{"formula": "PS₂", "sg": "#12", "xc": "HSEsol", "calculated direct band gap [eV]": 2.050}
{"formula": "HfGeSi₂O₈", "sg": "#71", "xc": "r2SCAN", "K_0 [GPa]": 270}
{"formula": "MgGaAl", "sg": "#107", "xc": "HSE12s", "remark": "doubtful: the k-mesh, or the interpolation on it, may be too coarse", "density of states within about 0.2 eV of the Fermi energy [states/eV per atom]": 0.390, "mean Fermi velocity ⟨v_F⟩ [10⁵ m/s]": 10.64}
{"formula": "Ta₂Ti₄CN₂", "sg": "#5", "xc": "PBEsol", "V/N [Å3/atom]": 12.5}
{"formula": "VW2N3", "sg": "R32", "xc": "PET-MAD-S 1.6 (machine-learned potential)", "remark": "without LO-TO splitting", "ω_max(Γ) [cm^-1]": 555}
{"formula": "Y₃InN", "sg": "#221", "xc": "PBEsol", "electrical resistivity at 300 K [μΩ-cm]": 22.7}
{"formula": "ZrSi", "sg": "Fm-3m", "xc": "RPA@r2SCAN", "E − E(Cmcm) [meV per atom]": 274.5}
{"formula": "ScSbO4", "sg": "Cmmm", "xc": "MACE-MPA-0 (machine-learned potential)", "K_0 [GPa]": 161}
{"formula": "MgZn₂O₃", "sg": "#164", "xc": "r2SCAN", "directionally averaged lattice thermal conductivity κ_L at 300 K [W/mK]": 8.903, "lattice thermal conductivity perpendicular to the c axis at 300 K [W/mK]": 9.530, "phonon thermal conductivity along the c-axis at 300 K [W/mK]": 7.649, "isotropic average of the lattice thermal conductivity tensor at 300 K in the absence of isotopic disorder [W/mK]": 9.067}
{"formula": "BiSAt", "sg": "#11", "xc": "LDA+SOC", "V/N [Å3/atom]": 34.0}
{"formula": "BaPbF4", "sg": "P4/mmm", "xc": "HSE06", "electron effective mass m* [m₀]": 0.52}
{"formula": "Na₂SrGeBr₆", "sg": "#146", "xc": "HSE06", "V/N [Å3/atom]": 32.2}
{"formula": "In₂BiSb", "sg": "#115", "xc": "PET-OMAD-S (machine-learned potential)", "V/N [Å3/atom]": 36.2}
{"formula": "Sr2NaLaIr", "sg": "P4/mmm", "xc": "revTPSS", "formation enthalpy [eV per atom]": -0.10}
{"formula": "Mg6NiPtPd4", "sg": "I4/mmm", "case": "-1.6% uniaxial strain along [001]", "xc": "r2SCAN", "remark": "without LO-TO splitting", "ω_max(Γ) [cm^-1]": 325}
{"formula": "Mg₂YAs₂", "sg": "#164", "xc": "HSE06", "density of states within about 0.2 eV of the Fermi energy [states/eV per atom]": 0.265}
{"formula": "RuGa2", "sg": "Fddd", "case": "-1% biaxial strain in the (100) plane", "xc": "PBEsol", "V/N [Å3/atom]": 13.7}
{"formula": "GaAl₃BAs₅", "sg": "#160", "case": "-2.25% biaxial strain in the (0001) plane, other dimensions held", "xc": "r2SCAN", "total energy per atom referenced to zero strain [meV per atom]": 13.56, "average in-plane normal stress (+ tensile, − compressive) [GPa]": -4.802}
{"formula": "ZnCAs₂", "sg": "#166", "xc": "LAK", "density of states within about 0.2 eV of the Fermi energy [states/eV per atom]": 0.379, "mean Fermi velocity ⟨v_F⟩ [10⁵ m/s]": 7.083}
{"formula": "Mg₄HgSe₂Te₃", "sg": "#44", "xc": "r2SCAN", "formation enthalpy [eV per atom]": -1.03}
{"formula": "YTeBr", "sg": "#129", "xc": "r2SCAN", "lowest Γ-point phonon frequency excluding acoustic modes (imaginary reported as negative) [cm^-1]": 69.18, "directionally averaged lattice thermal conductivity κ_L at 300 K [W/mK]": 1.757, "lattice thermal conductivity perpendicular to the c axis at 300 K [W/mK]": 1.936, "isotropic average of the lattice thermal conductivity tensor at 300 K in the absence of isotopic disorder [W/mK]": 1.764}
{"formula": "Mg₃Zn₃S₂Te₄", "sg": "#156", "case": "on the lattice of Cd3Zn3S2Te4", "xc": "r2SCAN", "remark": "without LO-TO splitting", "ω_max(Γ) [cm^-1]": 362}
{"formula": "AgAuCu₂Sn₈", "sg": "#139", "xc": "HSE06", "V/N [Å3/atom]": 24.0}
{"formula": "Ba₃SrHf₂S₈", "sg": "#5", "xc": "HISS", "remark": "doubtful", "electron effective mass m* [m₀]": 2.41}